Q: What does r2SCAN give for FeZnZr2O6 (iron zinc zirconium oxide) (#146)?
A: The largest spin moment on one atom is 3.665 μB.

Task: estimate the HISS result for C8H5NiS5 (#4) (under an applied pressure of 3 GPa).
Answer: largest spin moment on one atom 0.613 μB

Task: estimate the PBEsol+SOC result for LaCo2Ga (P63/mmc).
Answer: largest spin moment on one atom 0.731 μB and largest orbital moment on one atom, in size 0.040 μB

Q: What does rev-vdW-DF2 give for Mo2VSe2Te4 (#156) (+2% equibiaxial strain in (0001))?
A: The largest spin moment on one atom is 1.016 μB, the energy relative to the unstrained cell is 8.404 meV/atom and the mean in-plane stress, positive in tension is 2.628 GPa.

Task: estimate the MS1 result for Nb2RuIrO8 (niobium ruthenium iridium oxide) (#44).
Answer: largest spin moment on one atom 0.713 μB

Task: estimate the PBE+U result for MnFeGeO4 (#74).
Answer: largest spin moment on one atom 4.610 μB

Task: estimate the HSE06 result for HMnOBr (#26) (lattice fixed to that of HMnOCl).
Answer: largest spin moment on one atom 4.563 μB

Q: What does r2SCAN give for Rb3RhO4 (I4/mmm) (-3% uniaxial strain along [100], other dimensions held)?
A: The largest spin moment on one atom is 0.932 μB, the energy relative to the unstrained cell is 5.679 meV/atom and the uniaxial stress, positive in tension is -2.954 GPa.

Q: What does r²SCAN+rVV10 give for Mn3FePb2F12 (manganese iron lead fluoride) (#5)?
A: The largest spin moment on one atom is 4.414 μB.

Q: What does HISS give for MgCd2Cu2O5 (magnesium cadmium copper oxide) (#8) (remark: not the ground state)?
A: The largest spin moment on one atom is 0.782 μB.

Q: What does PBEsol give for MnNiV2O7 (manganese nickel vanadium oxide) (#5) (uniaxial strain ε = -4.5% along [001]) (remark: not the ground state)?
A: The largest spin moment on one atom is 3.867 μB, the energy relative to the unstrained cell is 8.345 meV/atom and the uniaxial stress, positive in tension is -4.997 GPa.

Task: estimate the LAK result for H4FeNBr3 (#173).
Answer: largest spin moment on one atom 3.584 μB

Task: estimate the HLE17 result for RbRuO2 (rubidium ruthenium oxide) (#15) (under an applied pressure of 1.5 GPa).
Answer: largest spin moment on one atom 0.701 μB

Task: estimate the r²SCAN50 result for NaHoO2 (sodium holmium oxide) (#166).
Answer: largest spin moment on one atom 3.947 μB

Q: What does PBEsol give for MnCo2B4 (manganese cobalt boride) (#71) (90° spin spiral)?
A: The largest spin moment on one atom is 1.385 μB, the energy relative to the parallel start is 8.012 meV per Mn atom and the density of states within about 0.4 eV of the Fermi level is 0.460 states/eV per atom.

Q: What does HSE06 give for manganese disulfide (#166) (lattice fixed to that of TiS2)?
A: The largest spin moment on one atom is 3.466 μB.
When unstrained MnS2 (Pa-3) is measured, the ordered moment is 5 μB (for Mn, 4.2 K).